First-principles data

## initially bare Al(111), then modified (added O: 21.8 per nm²), recoil ejection of AlO from the surface, kick along the outward normal to the group AlO as a whole with ligands that it shared with its neighbours, which has 4 Al-Al, 3 Al-O and 2 O-Al bonds to the surface and whose Al lies 0.66 Å below the highest atom, 0.83 nm² cell at 0 K, one trajectory after a recoil of 15.28 eV
r2SCAN molecular dynamics results
AlO center-of-mass kinetic energy along the surface normal at 6.63 fs: 13.62 eV
AlO center-of-mass kinetic energy along the surface normal at 13.69 fs: 11.33 eV
AlO center-of-mass kinetic energy along the surface normal at 20.09 fs: 9.21 eV
AlO center-of-mass kinetic energy along the surface normal at 28.7 fs: 6.67 eV
AlO center-of-mass kinetic energy along the surface normal at 39.49 fs: 4.44 eV
AlO center-of-mass kinetic energy along the surface normal at 50.92 fs: 3.14 eV